LAK on r²SCAN geometries predicts that a Zn atom (bonded to 5 O; 3.58 Å from the defect) at interstitial H (charge -1; as H on metal; nearest metals Zn at 1.6 Å, Zn at 1.6 Å, Ga at 3.0 Å, Zn at 3.5 Å and Zn at 3.6 Å) in amorphous Ga-Zn oxide (Ga:Zn = 1:2) (remark: such values missed their lab check; a learned potential made the glass; usually not the lowest form at this charge; includes a lasting rearrangement of the glass) has a quadrupole coupling C_Q of ⁶⁷Zn of -14.6 MHz.

HISS predicts that interstitial oxygen near the interface between HfO2 and Si(001) (0.5 Å into the amorphous HfO2 from interface 1, the upper (001) face of Si against HfO2, bonded to 1 Hf + 2 Si at charge 0, bonded to 1 Hf + 1 Si at charge -2) (remark: one site in one model; includes a wider rearrangement of the stack; its rebonding leaves an atom further out short of a bond; the defect moves or rebonds away from this site; not converged with the cell's size; the same calculation in HSE06 missed its lab check) has an effective correlation energy U (charge -1) of -4.87 eV.